Simulation summary

Fe(Pt) in Mn3Ni4Pt (Cmmm) (site fraction 1/4) was studied in r²SCAN, where its a-axis lattice constant equals 5.512 Å, its lattice constant b equals 11.00 Å, its cell length c equals 3.261 Å, its ⟨d⟩ from the doped site to its 12 NNs equals 2.571 Å and its relative variation of the volume per atom equals -0.560 %.

Within r2SCAN+D3(BJ)-ATM, F substituting for O (next to 1 Hf and 2 Zr) in HfZr2TiO8 (C2/m) (1 in 24) (remark: doubtful: it includes the strain energy of another functional's geometry) is found to have a substitution energy E_sub of 0.51 eV.

Within optB86b-vdW, neutral Rh(Al) in AlMg2Rh2 (P4/mbm) (supercell size: 40 atoms) is found to have a DOS near EF (about ±0.4 eV) of 0.352 states/eV per atom.

Within PBEsol, BaCoSi2(100) surface (Pmmn) (slab thickness = 3.9 Å) is found to have a vacuum work function of 2.60 eV.

Neutral Pt(Fe) in FePtSc2 (Fm-3m) (supercell size: 32 atoms) was studied in PBEsol (remark: doubtful), where its DOS near EF (about ±0.4 eV) equals 0.537 states/eV per atom, its spin polarization near the Fermi level equals 11.70 %, its total spin magnetic moment of the cell equals 1.686 μ_B and its max. atomic spin moment ms equals 0.666 μ_B.

Y(Sc) in BiMg2O6Sc (R3) (site fraction 1/7) was studied in B1WC, where its calculated maximum gap around the Fermi energy equals 3.437 eV and its calculated gap between the highest occupied and lowest unoccupied levels equals 3.437 eV.

Ge(Al) in AlGaN4Zn3 (Cc) (25% Ge doping) was studied in HSE06, where its calculated maximum gap around the Fermi energy equals 1.673 eV and its calculated gap between the highest occupied and lowest unoccupied levels equals 0.000 eV.

Within r²SCAN, AlC2GaNb6 (Amm2) is found to have a spectral reflectance at 589 nm of 52.89 %, a real part of the complex refractive index at 589 nm of 3.522, a real part of the complex refractive index at 193 nm of 1.985 and an absorption index k at 193 nm of 2.199.

Within PBEsol, neutral V(P) in MoP2Pd (P63/mmc) (supercell size: 32 atoms) is found to have a DOS near EF (about ±0.4 eV) of 0.391 states/eV per atom.

AlInPSb(001) surface (P21/m) (slab thickness = 9.7 Å) was studied in HSE12+SOC (remark: doubtful: it includes the strain energy of another functional's geometry), where its γ_surf equals 0.30 J m⁻².

CdGaSbSe(11-20) surface (R3m) (slab thickness = 15.1 Å) was studied in HISS+SOC, where its conduction band minimum below the vacuum level equals 3.78 eV.

Neutral Ga(Al) in Al2Ga3N6Sc (P-4m2) (48-atom supercell, referenced to the pure elements) was studied in BEEF-vdW (remark: doubtful: it includes the strain energy of another functional's geometry), where its formation enthalpy equals 1.98 eV.

Be(Cu) in AlCuPt2 (P4/mmm) (site fraction 1/8) was studied in r²SCAN, where its DOS near EF (about ±0.4 eV) equals 0.207 states/eV per atom.

Within r2SCAN+SOC, Pd4VW (P4/mmm) (remark: doubtful: it includes the strain energy of another functional's geometry) is found to have a formation enthalpy of -0.13 eV atom⁻¹.

Within r2SCAN+D3(BJ), Ta2WS5Se (Cm) is found to have a V/N of 19.3 Å^3/atom.

Within r²SCAN, neutral V(Pb) (site 1 of 2) in AlLiO6Pb2 (R3) (supercell size: 40 atoms) is found to have a total spin magnetic moment of the cell of 4 μ_B and a max. atomic spin moment ms of 0.639 μ_B.

Zr(Y) in PtSiY (Pnma) (site fraction 1/8) was studied in PBEsol, where its DOS near EF (about ±0.4 eV) equals 0.417 states/eV per atom.

Within r²SCAN, FeIr4Rh3(010) surface (C2/m) (slab thickness = 4.0 Å) (remark: doubtful) is found to have a γ_surf of 2.73 J m⁻².

Cd8Hg2Te3SSe6 (Pm) was studied in PBEsol, where its D_calc equals 6.111 g/cm³, its average nearest-neighbor distance equals 2.644 Å, its cell length c equals 18.07 Å, its lattice angle β of the conventional cell equals 97.89 degrees, its mean bond length at the S site for 4-fold coordination equals 2.563 Å and its mean bond length at the Te site for 4-fold coordination equals 2.783 Å.

CuMn2Se4 (I41/amd) was studied in r²SCAN, where its DOS near EF (about ±0.4 eV) equals 0.382 states/eV per atom, its spin polarization near the Fermi level equals 88.31 % and its max. atomic spin moment ms equals 3.848 μ_B.

A (010)-oriented surface of Sc2S3 (discandium trisulfide) (C2/c) (slab thickness = 16.3 Å) was studied in WC (remark: doubtful: it includes the strain energy of another functional's geometry), where its γ_surf equals 0.52 J m⁻².

Nb2VAu2 (I4/mmm) was studied in HSE06, where its DOS near EF (about ±0.4 eV) equals 0.540 states/eV per atom.

Ir(Pt) in Pd3Pt (P-6m2) (site fraction 1/9) was studied in r²SCAN, where its a-axis lattice constant equals 2.754 Å, its cell length c equals 9.116 Å, its ⟨d⟩ from the doped site to its 12 NNs equals 2.755 Å and its relative variation of the volume per atom equals -0.251 %.

Neutral V(Tl) in F6GaLiTl2 (P-3m1) (supercell size: 30 atoms) was studied in GW (G0W0@r2SCAN), where its calculated maximum gap around the Fermi energy equals 3.796 eV and its calculated gap between the highest occupied and lowest unoccupied levels equals 3.270 eV.